Computed values

Crystal	Case	Functional	Remark	Result
F diffusion along the coincidence interface of Rh(111) with TiN(001)	matched at 16:11 surface cells, rotated by 4.3°, TiN strained by 2.4% and -0.8%	RPBE	the same calculation in r2SCAN missed its lab check; an idealized interface	E(substitutional F) − E(most stable F state there) 0.00 eV; energy of the F_Rh–v_Rh pair above the most favourable F configuration there 0.45 eV; energy penalty for interstitial occupancy by F relative to its most stable state there 1.32 eV
F diffusion along the Σ5 (210)[001] symmetric tilt grain boundary in bcc Mo	-	DFT (PBEsol)	the same calculation in r2SCAN missed its lab check	E(substitutional F) − E(most stable F state there) 0.00 eV; energy penalty for interstitial occupancy by F relative to its most stable state there 0.06 eV
diffusion of fluorine along the Σ3 (112)[1-10] symmetrical tilt grain boundary in face-centered cubic iridium	-	DFT (PBEsol)	the same calculation in r2SCAN missed its lab check	E(substitutional F) − E(most stable F state there) 0.00 eV; energy of the F_Ir–v_Ir pair above the most favourable F configuration there 1.36 eV; energy penalty for interstitial occupancy by F relative to its most stable state there 1.12 eV